Task: estimate the HISS result for Ga2NP [P3m1].
Answer: computed bandgap 0.2 eV